[SevenNet-0 (machine-learned potential)] NbMo2 (Fmmm), (010) surface, 9.0 Å film: surface energy = 2.30 J/m²
[PBE] InAl₆ (C2/m), (100)-oriented surface, thickness t = 9.4 Å (remark: doubtful: it includes the strain energy of another functional's geometry): surface energy = 0.73 J/m²
[RPBE] C54 TiSi2 (Fddd), (001) surface, 8.6 Å film (remark: doubtful: it includes the strain energy of another functional's geometry): surface energy = 1.75 J/m²
[PET-OMat-S (machine-learned potential)] NbMoAs₄ (C2/m), (100)-oriented surface, thickness t = 16.8 Å: surface energy = 0.15 J/m²
[SevenNet-l3i5 (machine-learned potential)] HgZnO₂ (Cmmm), (110)-oriented surface, thickness t = 6.1 Å: surface energy = 0.20 J/m²
[r2SCAN+rVV10] rock-salt yttrium antimonide (Fm3̄m), (001)-oriented surface, thickness t = 15.3 Å (remark: doubtful: it includes the strain energy of another functional's geometry): surface energy = 0.72 J/m²
[PBE] CrB-type yttrium monosilicide, (100)-oriented surface, thickness t = 6.4 Å: surface energy = 1.61 J/m²
[r²SCAN] Ni2PAs (P-6m2), (11-20) surface, 5.2 Å film (remark: doubtful: it includes the strain energy of another functional's geometry): surface energy = 1.21 J/m²